Calculated properties

| crystal | case | theory | remark | result |
|---|---|---|---|---|
| thermal ALD of RuAl on Al/Ru-terminated RuAl(110) from Ru(EtCp)2, then Al(C2H5)3 | doses: 10 Pa for 2 s then 100 Pa for 10 s, with 5 s purges | a mean-field microkinetic model on r²SCAN+rVV10//rev-vdW-DF2 (worse than guessing on published processes) | this model missed its lab check; the model has no sink for the precursor's carbon, so any that stays limits growth; the slab's lower magnetic state isn't used; no growth of RuAl, with solid C favoured; that may be false, as this functional puts deposition too far uphill; not yet steady | net Al atom uptake per ALD cycle at 400 °C 0.027 atoms/nm²; net Ru atom uptake per ALD cycle at 400 °C 0.00 atoms/nm² |
| thermal ALD of NiAl on Al-terminated NiAl(100) from Ni(CO)4, then AlH3(N(CH3)3) | doses: 10 Pa for 2 s then 100 Pa for 10 s, with 5 s purges | a mean-field microkinetic model on RPBE//rev-vdW-DF2 (worse than guessing on published processes) | this model missed its lab check; growth from the precursor alone may be false; the model has no sink for the precursor's carbon, so any that stays limits growth; saturation is unsure, as dense layers rebuild the surface; unlimited, CVD-like growth from an endless supply of gas, off the film's composition, with solid Al2O3 favoured; the co-reactant alone keeps depositing its own metal; the precursor alone deposits more if its residues can form a compound; not yet steady | net Al atom uptake per ALD cycle at 300 °C 1e+06 atoms/nm²; net Ni atom uptake per ALD cycle at 300 °C 0.34 atoms/nm² |
| thermal ALD of CuAl2 on Al/Cu-terminated θ-CuAl2(101) from Cu(P(CH3)3)(acac), then AlI3, then H2 | doses: 10 Pa for 2 s then 100 Pa for 10 s then 100 Pa for 10 s, with 5 s purges, acac: acetylacetonate | a mean-field microkinetic model on rev-vdW-DF2 (worse than guessing on published processes) | this model missed its lab check; growth from the precursor alone may be false; the precursor already loosens a ligand as it lands; the model has no sink for the precursor's carbon, so any that stays limits growth; saturation is unsure, as dense layers rebuild the surface; no growth of CuAl2, with solid C favoured; that may be false, as this functional puts deposition too far uphill | net Al atom uptake per ALD cycle at 200 °C -0.017 atoms/nm²; net Cu atom uptake per ALD cycle at 200 °C 0.00 atoms/nm² |
| thermal ALD of CuAl on Al/Cu-terminated η2-CuAl(001) (axes b < c < a) from Cu(hfac)(vtms), then Al(CH3)3 | doses: 10 Pa for 2 s then 100 Pa for 10 s, with 5 s purges, hfac: hexafluoroacetylacetonate, vtms: vinyltrimethylsilane, SiC5H12 | a mean-field microkinetic model on RPBE//rev-vdW-DF2 (worse than guessing on published processes) | this model missed its lab check; the precursor already loosens a ligand as it lands; the model has no sink for the precursor's carbon, so any that stays limits growth; saturation is unsure, as dense layers rebuild the surface; the cycles deposit an excess of the co-reactant's metal, with solid C favoured; the co-reactant alone keeps depositing its own metal | net Al atom uptake per ALD cycle at 400 °C 28 atoms/nm²; net Cu atom uptake per ALD cycle at 400 °C 0.00 atoms/nm² |